Calculated properties

optB88-vdW gives CaGaGeRh3 (space group P-6m2, #187) (remark: doubtful) an electronic DOS in a window of about ±0.2 eV centered on the Fermi energy of 0.573 states/eV per atom.
DFT-LDA gives F6NiRh (space group R-3, #148) ((0001)-plane biaxial strain: +2.4%) an electronic DOS in a window of about ±0.2 eV centered on the Fermi energy of 0.828 states/eV per atom, a spin polarization near E_F of -52.86 % and a largest local magnetic moment (spin contribution) of 1.675 μB.